monoclinic C13H16BNO2 in C2/c / r2SCAN+rVV10 / bulk modulus: 8 GPa
RhV2Se4 in C2/m / DFT (r2SCAN) / bulk modulus: 79 GPa